{"formula": "ordered AlAs₀.₈Sb₀.₂", "sg": "Imm2", "xc": "r2SCAN+D3(BJ)-ATM", "hole mass (harmonic mean over directions) [m_e]": 0.342}
{"formula": "CuSiAsS", "sg": "R3m", "xc": "HLE17", "hole mass (harmonic mean over directions) [m_e]": 0.461}